DFT results

Ge4SeTe3 in P4/mmm | r2SCAN meta-GGA | volume: 25.7 Å³/atom
Re in Pm-3n | TM | density of states within about 0.2 eV of the Fermi level: 1.032 states/eV per atom
Li6YLuAs4 in C2/m, +2% biaxial strain in the (100) plane | DFT (PBEsol) (remark: without LO-TO splitting) | highest zone-center phonon: 445 cm-1
ZnSiN2 in I-42d | BEEF-vdW | lowest optical phonon at the zone centre (negative if imaginary): 178.2 cm⁻¹